Calculated properties

| compound | system | method | remark | result |
|---|---|---|---|---|
| gaseous tris(dimethylamido)aluminium dimer ([Al(NMe2)3]2) | Al atom (bonded to 4 N; one of 2 alike), isolated molecule | r2SCAN on r2SCAN+rVV10 geometries | - | ground-state q_Bader(Al) 2.40 e; q_Bader(Al) with the core hole (hole charge included) 2.71 e; range (max − min) of Al 2p3/2 shifts over like atoms in the initial-state approximation 0.20 eV |
| Ru(0001) surface with a 1/4 ML p(2×2) oxygen adlayer in hcp hollow sites | Al atom (in C3H9AlN; bonded to N, and to O and 2 Ru of the surface) of reacted AlH3(NMe3) (split into C3H11AlN (on O and Ru) and H (on Ru)), coverage 0.99 per nm² | r2SCAN on r2SCAN+rVV10 geometries | other products may be lower | ground-state q_Bader(Al) 2.31 e; q_Bader(Al) with the core hole (hole charge included) 1.97 e; extra electrons in the adsorbate's Bader volumes with the core hole relative to the ground state (overestimate of charge transfer) 1.26 |
| clean Mo(110) surface | Al atom (bonded to 4 Mo of the surface) of the adsorbed product of the step AlMe* → Al* + Me* (earlier: AlMe3 monomer dissociates at its bond to Me, then the fragment gives Me to the face), coverage 0.89 per nm² | r2SCAN on r2SCAN+rVV10 geometries | the product may have lower forms | ground-state q_Bader(Al) 0.52 e; q_Bader(Al) with the core hole (hole charge included) -0.42 e; extra electrons in the adsorbate's Bader volumes with the core hole relative to the ground state (overestimate of charge transfer) 1.92 |
| Al atom inserted into amorphous SiO₂ | charge +2, mean over cells' lowest sites | r²SCAN | a learned potential made the glass; charge or spin leaves the guest in some cells | Bader charge of Al 2.42 e; total spin magnetic moment 1 Bohr magnetons |